Simulation summary

When Rh1 Ti2 (I4/mmm) (single-crystalline, (001) top surface, in-plane current with I ⟂ [100], specularity parameter p = 0 at all surfaces) is calculated with r2SCAN + a Boltzmann size-effect model (remark: not checked against measurements; its bulk resistivity comes from a calculation that missed its lab check), the square-wire resistivity at 295 K and 5 nm linewidth is 38.0 μΩ·cm, the square-wire resistivity at 295 K and 10 nm linewidth is 22.8 μΩ·cm and the square-wire resistivity at 295 K and 20 nm linewidth is 15.2 μΩ·cm.
When removal of one neutral chlorine atom from gaseous RuCl(NH2)⁻ to leave Ru(NH2)⁻ is calculated with ωB97M-V//ωB97X-D3(BJ) (remark: not checked against measurements; a ground state's spin is unsure; spin-contaminated), the energy change on dissociation at 0 K is 5.25 eV.
When gaseous Sn(NMe2)3 (name: tris(dimethylamido)tin) is calculated with PBE0-D3(BJ)//ωB97X-D3(BJ) (remark: not checked against measurements), the vertical ionization potential is 6.53 eV, the adiabatic ionization energy is 6.34 eV, the VEA is 1.36 eV, the adiabatic electron affinity is 2.12 eV and the vertical detachment energy of the anion is 2.47 eV.
When gaseous TiMe2 is calculated with PBE0-D3(BJ), the E(BS singlet) − E(triplet) is 34.3 kJ/mol.